Computed values

Formula  Symmetry  Functional  Net magnetic moment [μB/atom]
HfO₄Sr₂  Pbam, orthorhombic  HSE06  0.00
Cu₅O₄Si  P2₁/c, monoclinic  HSE06  0.00